{"formula": "Y2ScN3", "sg": "P-3m1", "case": "(11-20) surface, 5.0 Å film", "xc": "HSE06", "average nearest-neighbor distance ⟨d_NN⟩ [Å]": 2.206, "height difference between the highest and lowest nuclei in the film [Å]": 3.306, "minimum interatomic distance [Å]": 2.085}
{"formula": "Nb2Rh2InSb", "sg": "I-42d", "case": "(110) slab, 6.5 Å film", "xc": "r2SCAN", "average nearest-neighbor distance ⟨d_NN⟩ [Å]": 2.609, "height difference between the highest and lowest nuclei in the film [Å]": 4.717, "minimum interatomic distance [Å]": 2.538}
{"formula": "EuRh2Ge2", "sg": "I4/mmm", "case": "(100) slab, 8.2 Å film", "xc": "PBEsol", "average nearest-neighbor distance ⟨d_NN⟩ [Å]": 2.552, "height difference between the highest and lowest nuclei in the film [Å]": 6.417, "minimum interatomic distance [Å]": 2.395}
{"formula": "Ti2Ni3Si4", "sg": "P-3m1", "case": "(11-20) surface, 7.6 Å film", "xc": "r2SCAN", "average nearest-neighbor distance ⟨d_NN⟩ [Å]": 2.306, "height difference between the highest and lowest nuclei in the film [Å]": 5.877, "minimum interatomic distance [Å]": 2.268}
{"formula": "BaTeSe2", "sg": "C2/c", "case": "(001) slab, 3.6 Å film", "xc": "PBEsol", "average nearest-neighbor distance ⟨d_NN⟩ [Å]": 2.713, "height difference between the highest and lowest nuclei in the film [Å]": 2.628, "minimum interatomic distance [Å]": 2.545}
{"formula": "In", "sg": "P4_132", "case": "(001) slab, 4.0 Å film", "xc": "r2SCAN", "average nearest-neighbor distance ⟨d_NN⟩ [Å]": 3.035, "height difference between the highest and lowest nuclei in the film [Å]": 4.026, "minimum interatomic distance [Å]": 2.986}
{"formula": "Mg3ScNi4", "sg": "P4/mmm", "case": "(110) slab, 8.7 Å film", "xc": "r2SCAN", "average nearest-neighbor distance ⟨d_NN⟩ [Å]": 2.555, "height difference between the highest and lowest nuclei in the film [Å]": 6.997, "minimum interatomic distance [Å]": 2.479}
{"formula": "RhPdAgIn", "sg": "F-43m", "case": "(110) slab, 9.0 Å film", "xc": "r2SCAN", "average nearest-neighbor distance ⟨d_NN⟩ [Å]": 2.732, "height difference between the highest and lowest nuclei in the film [Å]": 7.108, "minimum interatomic distance [Å]": 2.692}
{"formula": "VRu3Ge2", "sg": "P4/mmm", "case": "(101) surface, 8.5 Å film", "xc": "r2SCAN", "average nearest-neighbor distance ⟨d_NN⟩ [Å]": 2.488, "height difference between the highest and lowest nuclei in the film [Å]": 7.543, "minimum interatomic distance [Å]": 2.352}
{"formula": "Hf2AlC MAX phase", "sg": "P6_3/mmc", "case": "(10-10) slab, 11.2 Å film", "xc": "r2SCAN", "average nearest-neighbor distance ⟨d_NN⟩ [Å]": 2.380, "height difference between the highest and lowest nuclei in the film [Å]": 9.807, "minimum interatomic distance [Å]": 2.186}
{"formula": "Hf3In4", "sg": "P4/mbm", "case": "(110) surface, 14.3 Å film", "xc": "r2SCAN", "average nearest-neighbor distance ⟨d_NN⟩ [Å]": 2.994, "height difference between the highest and lowest nuclei in the film [Å]": 12.29, "minimum interatomic distance [Å]": 2.937}
{"formula": "TiMnRh2", "sg": "P4/mmm", "case": "(110) slab, 4.3 Å film", "xc": "PBEsol", "average nearest-neighbor distance ⟨d_NN⟩ [Å]": 2.488, "height difference between the highest and lowest nuclei in the film [Å]": 2.272, "minimum interatomic distance [Å]": 2.464}
{"formula": "Hf3S2SeTe3", "sg": "R3", "case": "isolated sheet, 1 layer", "xc": "r²SCAN+D3(BJ)", "average nearest-neighbor distance ⟨d_NN⟩ [Å]": 2.668, "z_max − z_min of the atomic positions [Å]": 3.320, "cell length a [Å]": 6.631}
{"formula": "MgCuP", "sg": "P6_3mc", "case": "(11-20) slab, 5.9 Å film", "xc": "HSE06", "average nearest-neighbor distance ⟨d_NN⟩ [Å]": 2.397, "height difference between the highest and lowest nuclei in the film [Å]": 5.333, "minimum interatomic distance [Å]": 2.235}
{"formula": "CaAl2Te4", "sg": "I422", "case": "(100) slab, 8.0 Å film", "xc": "HSE06", "average nearest-neighbor distance ⟨d_NN⟩ [Å]": 2.715, "height difference between the highest and lowest nuclei in the film [Å]": 7.102, "minimum interatomic distance [Å]": 2.607}
{"formula": "LiSbS", "sg": "P2_1/m", "case": "(010) slab, 15.2 Å film", "xc": "r2SCAN", "average nearest-neighbor distance ⟨d_NN⟩ [Å]": 2.430, "height difference between the highest and lowest nuclei in the film [Å]": 13.24, "minimum interatomic distance [Å]": 2.388}